Computed values

compound; case; theory; remark; result
amorphous Si2N2O with one added Sb atom; charge state +2, averaged over the lowest-energy site in each cell; r2SCAN; "a learned potential made the glass; the guest binds to a flaw of the glass in some cells"; "atoms-in-molecules (AIM) charge on Sb 1.31 e; net spin magnetization 1 Bohr magnetons"
Sb/1H-WS2 free-standing monolayer with one S2 double vacancy, both S atoms of a column removed (one Sb atom); at the relaxed adatom position; r²SCAN+rVV10; -; "atoms-in-molecules (AIM) charge on Sb 0.14 e; Hirshfeld magnetic moment of Sb 0.29 Bohr magnetons; net spin magnetization 1 Bohr magnetons; closest Sb–W distance 2.78 Å"